Within r2SCAN+rVV10, the etch step *RhF + *F → RhF2(g) (the Rh is an adatom, and takes F from the terrace) on F-covered Rh(111) (4.0 F atoms per nm² on the terrace) (0.99 nm² cell) (remark: not checked against measurements; its electronic state is in doubt; r2SCAN+rVV10's magnetism here may be an artefact; the saddle may be that of another motion) is found to have an activation barrier of 0.23 eV. The reaction PH3 → PH2* + H* (opening one of the surface's Si-Si bonds) on H-capped silicon (100)-(2×1) surface, one H on each atom of the dimers (1.18 nm² cell) was studied in optB88-vdW//r2SCAN+rVV10 (remark: r2SCAN+rVV10 missed its lab check on barriers), where its energy barrier with respect to the adsorbed state equals 1.47 eV and its ETS relative to the separated reactants equals 1.21 eV. Within HSE06-D3(BJ)//r2SCAN+rVV10 with a CCSD(T) cluster correction, the reaction Cl* + H* → HCl(g) (recombinative desorption; both atoms leave one Si atom) with both atoms from the first of two neighbouring top atoms that aren't dimerised (SiH-Cl and SiH-H) on otherwise H-terminated Ge(001)-(2×1) with a top layer of Si (2.56 nm² cell) (remark: r2SCAN+rVV10 missed its lab check on barriers) is found to have an activation barrier of 2.88 eV and a reverse reaction barrier relative to the adsorbed product state of 0.51 eV. The etch step (*O)SiF3 + COF2(g) → *OCOF + SiF4(g) (COF2 breaking the last Si-O back bond; once the site has reacted with 1 HF) on (0001) face of alpha-quartz SiO2 bearing 9.7 fluorine atoms per square nanometer (1.44 nm² cell) was studied in HSE06-D3(BJ)//r2SCAN+rVV10 (remark: r2SCAN+rVV10 missed its lab check on barriers), where its reaction barrier measured from the adsorbed initial state equals 2.78 eV, its TS energy relative to isolated reactants equals 2.56 eV, its activation energy of the reverse reaction starting from the adsorbed products equals 2.98 eV and its overall barrier height (greatest energy of any state above any preceding one, desorption steps included) equals 2.78 eV. The reaction SiH4(g) → SiH3* + H* (dissociative adsorption; SiH3 goes to the C atom and H to the Si atom) at the two atoms of one dimer (bare Si and bare C) on clean Si(001)-2×1 (2.36 nm² cell) was studied in rev-vdW-DF2//r2SCAN+rVV10 (remark: r2SCAN+rVV10 missed its lab check on barriers), where its activation energy with respect to the adsorbed reactant equals 0.11 eV, its ETS relative to separated reactants equals -0.14 eV, its Ea,rev equals 1.91 eV and its effective energy barrier (largest climb from any state to any later state on the path) equals 0.11 eV. The reaction Ge-H* + GeCl4 → Ge-Cl* + GeHCl3 on Ge(100)-(2×1), with one H on each dimer atom (1.28 nm² cell) was studied in rev-vdW-DF2//r2SCAN+rVV10 (remark: r2SCAN+rVV10 missed its lab check on barriers), where its energy barrier with respect to the adsorbed state equals 0.96 eV and its ETS relative to the separated reactants equals 0.65 eV. The reaction Si2H6(g) → Si2H5* + H* (dissociative adsorption) at the two atoms of one dimer (bare Si and bare Si) on clean Si(001)-(2×1) surface with a nearby Sn atom in the nearest equivalent top site without a bond to the reaction site (2.36 nm² cell) was studied in HSE06-D3(BJ)//r2SCAN+rVV10 (remark: r2SCAN+rVV10 missed its lab check on barriers), where its activation energy with respect to the adsorbed reactant equals 0.26 eV, its ETS relative to separated reactants equals -0.57 eV, its Ea,rev equals 2.07 eV and its effective energy barrier (largest climb from any state to any later state on the path) equals 0.26 eV. Within r2SCAN+rVV10, the reaction CH3* + H* → CH4(g) (recombinative desorption) at two bonded surface atoms (Ga-CH3 and N-H) on −3.0% in-plane-strained GaN(10-10) with no spectator adsorbates (1.24 nm² cell) (remark: this method missed its lab check on barriers) is found to have an activation barrier of 2.47 eV and a reverse reaction barrier relative to the adsorbed product state of 1.00 eV. Within r2SCAN+rVV10, the reaction SiMe3(NMe2) → C5H14NSi* + H* (by C-H scission, on the surface's metal atoms; SiMe3(NMe2) = (dimethylamino)trimethylsilane) on bare tetragonal W2N(001), of the β-Mo2N type (1.46 nm² cell) (remark: this method missed its lab check on barriers; a structure isn't fully relaxed; the slab has a lower form) is found to have an energy barrier with respect to the adsorbed state of 0.46 eV and an ETS relative to the separated reactants of -1.30 eV. Within rev-vdW-DF2//r2SCAN+rVV10, the etch step *MoCl4 + *Cl → MoCl5(g) (the Mo is an adatom, and takes Cl from the terrace) on Cl-covered Mo(110) (5.4 Cl atoms per nm² on the terrace) (1.12 nm² cell) (remark: not checked against measurements) is found to have an activation barrier of 0.77 eV and an activation energy of the reverse reaction, measured from the adsorbed products of 0.50 eV. The reaction AsH2* + H* → AsH* + H2(g) (elimination from an adsorbed fragment; the group's H leaves with the other site's H) at a threefold atom at the trench's edge and the dimer atom that it bears (Ga-AsH2 and As-H) on β2(2×4) GaAs (001) slab with an otherwise bare surface (2.55 nm² cell) was studied in HSE06-D3(BJ)//r2SCAN+rVV10 (remark: not checked against measurements), where its activation barrier equals 2.02 eV. The reaction O-H* + MoO2Cl2 → O-MoO2Cl* + HCl (first ligand exchange) on hydroxylated monoclinic-phase HfO2 (001), bridging OH site density 7.6 per nm² (1.06 nm² cell) was studied in ωB97M-V//r2SCAN+rVV10 (remark: r2SCAN+rVV10 missed its lab check on barriers; a lower path may exist), where its activation energy with respect to the adsorbed reactant equals 1.84 eV, its ETS relative to separated reactants equals -0.27 eV and its reverse reaction barrier relative to the adsorbed product state equals 1.58 eV. The reaction Si(nBu)(OH)3 → C4H11O3Si* + H* (by O-H scission; Si(nBu)(OH)3 = butyltrihydroxysilane) on bare W(110) (1.13 nm² cell) was studied in rev-vdW-DF2//r2SCAN+rVV10 (remark: r2SCAN+rVV10 missed its lab check on barriers; the adsorbed molecule has a nearly broken bond), where its energy barrier with respect to the adsorbed state equals 0.61 eV. Within rev-vdW-DF2//r2SCAN+rVV10, the reaction C6H13S* → C6H13* + S* at a full inhibitor layer of hexanethiol (bound by HexSH → C6H13S* + ½ H2; 6.1 per nm²) on bare Cu(111) (1.48 nm² cell) (remark: r2SCAN+rVV10 missed its lab check on layers' densities and losses) is found to have an activation energy of 1.43 eV. Within optB88-vdW//r2SCAN+rVV10, the reaction Ru(dmbd)(CO)3 → Ru(dmbd)(CO)2* + CO* (Ru(dmbd)(CO)3 = tricarbonyl(2,3-dimethylbutadiene)ruthenium) on clean TiN(100) (1.16 nm² cell) (remark: r2SCAN+rVV10 missed its lab check on barriers) is found to have an energy barrier with respect to the adsorbed state of 0.68 eV and an ETS relative to the separated reactants of -0.84 eV. Within rev-vdW-DF2//r2SCAN+rVV10, the reaction O-H* + O-Ti(OiPr)3* → (O)2Ti(OiPr)2* + iPrOH (later ligand exchange; following O-H* + Ti(OiPr)4 → O-Ti(OiPr)3* + iPrOH; the grafted Ti is bonded to one O and one OH of the surface) on hydroxylated TiO2 (anatase) (001), 4.7 terminal OH/nm^2 (1.28 nm² cell) (remark: r2SCAN+rVV10 missed its lab check on barriers) is found to have an activation barrier of 0.12 eV, a reverse reaction barrier relative to the adsorbed product state of 0.04 eV and an overall kinetic barrier for reaction and desorption (largest cumulative climb between any state and a later one) of 1.32 eV.